| Formula | Symmetry | Functional | Result |
|---|---|---|---|
| KIO4 | I41/a, no. 88 | HSE06 | high-frequency dielectric constant 2.45; lowest optical phonon frequency at Γ 65 1/cm; highest phonon frequency at Γ with the non-analytical term correction 906 1/cm |
| Y4Ba3O9 | R32, no. 155 | r²SCAN0 | high-frequency dielectric constant 3.54; lowest optical phonon frequency at Γ 10 1/cm; highest phonon frequency at Γ with the non-analytical term correction 684 1/cm |
| WTaO5 | P-1, no. 2 | HSE06, on the structure from r²SCAN+U | high-frequency dielectric constant 6.75 |
| FeMgCaNaSi4O12 | C2, no. 5 | HSE06, on the structure from r²SCAN+U | high-frequency dielectric constant 2.96 |
| Ge4Te3Se | R3m, no. 160 | HSEsol | high-frequency dielectric constant 35.42; lowest optical phonon frequency at Γ 57 1/cm; highest phonon frequency at Γ with the non-analytical term correction 188 1/cm |
| Ba4Ti3O10 | Fmm2 | r2SCAN | high-frequency dielectric constant 4.97; lowest optical phonon frequency at Γ 64 1/cm; highest phonon frequency at Γ with the non-analytical term correction 679 1/cm |
| Al3Sm5BaSi9ON20 | P1, no. 1 | HSE06 | high-frequency dielectric constant 4.73; lowest optical phonon frequency at Γ -18 1/cm; highest phonon frequency at Γ with the non-analytical term correction 1061 1/cm |
| K2NiF4-type Ca2SiO4 | - | r²SCAN0 | high-frequency dielectric constant 3.23; lowest optical phonon frequency at Γ 210 1/cm; highest phonon frequency at Γ with the non-analytical term correction 868 1/cm |
| Sr2CdO2I2 | C2/m | HSEsol | high-frequency dielectric constant 4.05; lowest optical phonon frequency at Γ 53 1/cm; highest phonon frequency at Γ with the non-analytical term correction 601 1/cm |
| fresnoite-type VBa2Si2O8 | - | HSE06, on the structure from r²SCAN+U | high-frequency dielectric constant 3.03 |
| TiKCsO3 | C2/c, no. 15 | r2SCAN | high-frequency dielectric constant 3.30; lowest optical phonon frequency at Γ -28 1/cm; highest phonon frequency at Γ with the non-analytical term correction 824 1/cm |
| Fe9O10 | P-1 | HSE06, on the structure from r²SCAN+U | high-frequency dielectric constant 5.72 |
| Al4SrO7 | C2/c, no. 15 | r2SCAN | high-frequency dielectric constant 2.66; lowest optical phonon frequency at Γ 100 1/cm; highest phonon frequency at Γ with the non-analytical term correction 1016 1/cm |
| Mo6ZrFe2Cs2O24 | P-1, no. 2 | HSE06, on the structure from r²SCAN+U | high-frequency dielectric constant 3.35 |
| GaCuGeS4 | I-4, no. 82 | r2SCAN | high-frequency dielectric constant 7.05; lowest optical phonon frequency at Γ 98 1/cm; highest phonon frequency at Γ with the non-analytical term correction 406 1/cm; maximum principal static relative permittivity 10.3 |
| stannite ZnCu2SiS4 | I-42m, no. 121 | r²SCANh | high-frequency dielectric constant 6.19; lowest optical phonon frequency at Γ 85 1/cm; highest phonon frequency at Γ with the non-analytical term correction 542 1/cm |